Simulation summary

## tetragonal thorium iron germanide (ThFe<sub>2</sub>Ge<sub>2</sub>) (I4/mmm), (101) face, 3.8 Å thick
r²SCAN results
work function: 4.53 eV

## tetragonal intermetallic CdSnBi<sub>2</sub>(110) (I-42d), 7.1 Å thick
PBEsol results
work function: 4.36 eV

## cubic potassium vanadium bromide (K<sub>2</sub>VBr<sub>6</sub>) (Fm-3m), (111) face, 17.6 Å thick
PBEsol results
work function: 5.44 eV

## orthorhombic scandium titanium antimonide (ScTi<sub>2</sub>Sb) (Cmcm), (110) face, 7.8 Å thick
r²SCAN results
work function: 3.61 eV

## orthorhombic rubidium potassium platinum oxide (RbKPt<sub>2</sub>O<sub>4</sub>) (Amm2), (010) face, 11.8 Å thick
PBEsol results
remark: doubtful
work function: 3.71 eV

## hexagonal intermetallic BaGa(11-20) (P6<sub>3</sub>/mmc), 14.0 Å thick
PBEsol results
work function: 2.73 eV

## intermetallic La<sub>3</sub>Pd, (100)-oriented slab, ca. 7 Å thick
LDA results
work function: 3.16 eV

## tetragonal Ca1 Ge1 Rh1 Si2(100) (I4mm), 4.2 Å thick
SCAN+rVV10 results
work function: 4.36 eV

## orthorhombic intermetallic AuAg<sub>2</sub>(100) (Immm), 10.0 Å thick
r²SCAN+SOC results
work function: 4.44 eV

## trigonal strontium rhodium oxide (SrRh<sub>2</sub>O<sub>6</sub>) (P-31m), (11-20) face, 7.8 Å thick
HSE06 results
remark: doubtful: this k-mesh is coarse for a metal
work function: 6.11 eV

## orthorhombic aluminum vanadium oxide (Al<sub>2</sub>VO<sub>5</sub>) (Cmcm), (001) face, 4.8 Å thick
PBEsol results
work function: 3.70 eV

## rhombohedral intermetallic RhCo<sub>4</sub>(10-11) (R-3m), 8.8 Å thick
r²SCAN results
work function: 4.59 eV

## tetragonal gold indium antimonide (Au<sub>3</sub>InSb<sub>2</sub>) (I4/mmm), (110) face, 11.2 Å thick
HSE06 results
work function: 4.66 eV

## rhombohedral intermetallic ScZr<sub>3</sub>Ru<sub>4</sub>(10-10) (R-3m), 5.3 Å thick
vdW-DF-C09 results
work function: 3.33 eV

## trigonal intermetallic YGa<sub>3</sub>Al<sub>2</sub>(10-10) (P-3m1), 15.7 Å thick
r²SCAN results
work function: 4.19 eV

## tetragonal intermetallic Ru<sub>2</sub>NiCu(110) (P4/mmm), 7.2 Å thick
PBEsol results
work function: 5.04 eV

## tantalum selenide (TaSe<sub>2</sub>), ultrathin sheet
PBEsol results
work function: 5.42 eV

## Cu3Au-type Pt<sub>3</sub>Sn(311), 7.2 Å thick
HSE06 results
work function: 4.98 eV

## hexagonal strontium palladium copper arsenide (Sr<sub>2</sub>PdCuAs<sub>2</sub>) (P-6m2), (11-20) face, 4.2 Å thick
r²SCAN+rVV10 results
work function: 3.57 eV

## tetragonal intermetallic Mg<sub>4</sub>ZnSn<sub>3</sub>(110) (P4/mmm), 11.3 Å thick
r²SCAN results
work function: 3.90 eV

## Ca3PdCu, (010) film, about 8 Å thick (on the ordered crystal's own axes), with La for the outermost Ca
PBEsol results
work function: 2.80 eV

## monoclinic palladium zinc antimonide (Pd<sub>8</sub>Zn<sub>2</sub>Sb) (C2/m), (110) face, 3.9 Å thick
vdW-DF-cx results
work function: 4.69 eV

## tetragonal strontium palladium gold arsenide (SrPdAuAs<sub>2</sub>) (P4/nmm), (100) face, 6.7 Å thick
PBEsol results
work function: 4.23 eV

## Ca2Au3Al4Si2 (Cmmm), (110) surface, 4.1 Å film
vdW-DF-cx results
work function: 3.71 eV